{"compound": "Cs₄GeO₄", "space_group": "C2/c, #15", "method": "HSE06 hybrid DFT", "heat of formation [eV atom⁻¹]": -1.6}
{"compound": "BiGaO₃", "space_group": "Cmc2₁, #36", "method": "r2SCAN meta-GGA", "magnetic moment per atom [Bohr magnetons per atom]": 0.0}
{"compound": "NaPb12WS14", "space_group": "R-3", "system": "(3-1-24) surface", "method": "r²SCAN+rVV10", "surface energy per unit area [J/m2]": 0.4}
{"compound": "O₂Si", "space_group": "C2, #5", "method": "r²SCAN+rVV10", "G [GPa]": 29, "Young's modulus of elasticity [GPa]": 54, "expt.": "O2Si (amorphous): Young's modulus 73 GPa (bulk); O2Si (amorphous, silica glass): shear modulus 31.2 GPa"}
{"compound": "O₃TiTl₂", "space_group": "P1̄, #2", "method": "HSEsol", "theoretical smallest direct gap [eV]": 2.28, "theoretical Eg (with SOC) [eV]": 2.13, "ρ_calc [g/cm3]": 7.45, "E_hull (compound itself excluded from the hull) [meV atom⁻¹]": 31}
{"compound": "NiFe8Te8", "space_group": "Cmm2", "method": "r2SCAN meta-GGA", "volume [Å³ per atom]": 23}
{"compound": "Al₄C₁₄Nb₄Si₇", "space_group": "P3m1, #156", "method": "r2SCAN meta-GGA", "Young's modulus of elasticity [GPa]": 422}
{"compound": "PaPdGa4Sn", "space_group": "P4/mmm", "method": "r2SCAN meta-GGA", "bulk modulus [GPa]": 103}
{"compound": "columbite-type O₆V₂Zn", "method": "r2SCAN meta-GGA", "magnetic moment per atom [Bohr magnetons per atom]": 0.0}
{"compound": "YBi12Cu6O14Se6", "space_group": "P4mm", "system": "(001) surface", "method": "r2SCAN meta-GGA", "remark": "on the Cu side of (001), next to Cu", "r2SCAN activation energy for CO₂ dissociation from the gas phase [eV]": 0.72, "dissociation barrier of adsorbed CO₂ (r2SCAN) [eV]": 0.84, "r2SCAN transition-state energy for CO₂ dissociation [eV]": 0.72, "r²SCAN co-adsorption energy of adjacent CO₂ fragments [eV]": 0.32}
{"compound": "BCd₂Fe₃", "space_group": "P4₁32, #213", "system": "(100)-oriented surface", "method": "r2SCAN meta-GGA", "surface energy per unit area [J/m2]": 1.1}
{"compound": "B₄LaMo", "space_group": "Cmmm, #65", "system": "(130)-oriented surface", "method": "r²SCAN+rVV10", "work function φ [eV]": 3.8}
{"compound": "Cd2Pb3Bi", "space_group": "I41/amd", "system": "(107) surface", "method": "r2SCAN meta-GGA", "surface energy per unit area [J/m2]": 0.3}
{"compound": "Ba2Mg2RuO2", "space_group": "I4/mmm", "method": "r²SCAN+rVV10", "ρ_calc [g/cm3]": 5.66, "E_hull (compound itself excluded from the hull) [meV atom⁻¹]": 262, "cohesive energy (E_coh) [eV atom⁻¹]": 4.39, "density of states at the Fermi level [per eV per atom]": 0.12}
{"compound": "Ac₂N₆V₂Y", "space_group": "I4/mmm, #139", "method": "r2SCAN meta-GGA", "magnetic moment per atom [Bohr magnetons per atom]": 0.0}
{"compound": "Ge₇Ir₂Ru", "space_group": "I4/mmm, #139", "method": "r2SCAN meta-GGA", "heat of formation [eV atom⁻¹]": -0.2}